Crystal & Space group & Case & Functional & Theoretical VBM–CBM gap [eV] \\
\hline
Cs2Se & Pnma & started as Pnma & GGA-PBE & 2.0 \\
Na3ClI2 & P-3m1, #164 & +3% (0001) biaxial strain & HSE06@PBE & 4.3 \\